Simulation summary

When rhombohedral ZnMnCr2O6 (R3, rhombohedral) is calculated with r2SCAN+U, the root-mean-square displacement of zinc along the c axis at 298 K is 0.086 Å, the rms displacement of Zn perpendicular to c at 298 K is 0.067 Å, the root-mean-square displacement of manganese along the c axis at 298 K is 0.053 Å, the rms displacement of Mn perpendicular to c at 298 K is 0.051 Å, the root-mean-square displacement of chromium along the c axis at 298 K is 0.055 Å and the rms displacement of Cr perpendicular to c at 298 K is 0.052 Å.
We ran r2SCAN+rVV10 on rhombohedral Ag3Bi3MnSe8 (R-3m, rhombohedral) and found that its root-mean-square displacement of selenium along the c axis at 298 K is 0.119 Å and its rms displacement of Se perpendicular to c at 298 K is 0.128 Å.
When monoclinic AlB12C2 (Cm, monoclinic) is calculated with DFT-r2SCAN, the root-mean-square displacement of carbon atoms along a at 298 K is 0.061 Å, the rms displacement u_rms of C along [010] at T = 298 K is 0.051 Å and the root-mean-square displacement of carbon along the c axis at 298 K is 0.061 Å.
We ran r2SCAN+U on Ba2VO(PO4)2 (C2/c) and found that its root-mean-square displacement of barium atoms along a at 298 K is 0.098 Å, its rms displacement u_rms of Ba along [010] at T = 298 K is 0.098 Å, its root-mean-square displacement of barium along the c axis at 298 K is 0.094 Å, its root-mean-square displacement of vanadium atoms along a at 298 K is 0.073 Å, its rms displacement u_rms of V along [010] at T = 298 K is 0.096 Å and its root-mean-square displacement of vanadium along the c axis at 298 K is 0.075 Å.
When tetragonal Ag6SiO4(SeO4) (I4_1/amd, tetragonal) is calculated with DFT-r2SCAN, the root-mean-square displacement of silver along the c axis at 298 K is 0.116 Å, the rms displacement of Ag perpendicular to c at 298 K is 0.116 Å, the root-mean-square displacement of silicon along the c axis at 298 K is 0.087 Å, the rms displacement of Si perpendicular to c at 298 K is 0.085 Å, the root-mean-square displacement of selenium along the c axis at 298 K is 0.088 Å and the rms displacement of Se perpendicular to c at 298 K is 0.089 Å.
We ran DFT-r2SCAN on monoclinic KScH2As2O8 (C2/c, monoclinic) and found that its root-mean-square displacement of potassium atoms along a at 298 K is 0.177 Å, its rms displacement u_rms of K along [010] at T = 298 K is 0.179 Å, its root-mean-square displacement of potassium along the c axis at 298 K is 0.130 Å, its root-mean-square displacement of scandium atoms along a at 298 K is 0.091 Å, its rms displacement u_rms of Sc along [010] at T = 298 K is 0.080 Å and its root-mean-square displacement of scandium along the c axis at 298 K is 0.085 Å.
When tetragonal Ba4BiAsO (I4mm, tetragonal) is calculated with r2SCAN+rVV10, the root-mean-square displacement of barium along the c axis at 298 K is 0.134 Å, the rms displacement of Ba perpendicular to c at 298 K is 0.137 Å, the root-mean-square displacement of bismuth along the c axis at 298 K is 0.100 Å, the rms displacement of Bi perpendicular to c at 298 K is 0.120 Å, the root-mean-square displacement of arsenic along the c axis at 298 K is 0.105 Å and the rms displacement of As perpendicular to c at 298 K is 0.123 Å.
We ran DFT-r2SCAN on monoclinic basic copper phosphate (Cu2(PO4)(OH)) (P2_1/c, monoclinic) and found that its root-mean-square displacement of copper atoms along a at 298 K is 0.099 Å, its rms displacement u_rms of Cu along [010] at T = 298 K is 0.116 Å, its root-mean-square displacement of copper along the c axis at 298 K is 0.093 Å, its root-mean-square displacement of hydrogen atoms along a at 298 K is 0.192 Å, its rms displacement u_rms of H along [010] at T = 298 K is 0.128 Å and its root-mean-square displacement of hydrogen along the c axis at 298 K is 0.186 Å.